First-principles data

DFT-PBEsol run on InScN2 [P3m1, trigonal], [1-100] axis strained uniaxially by -3% finished: E_strained − E_unstrained = 5.679 meV/atom, σ (uniaxial, tension positive) = -3.927 GPa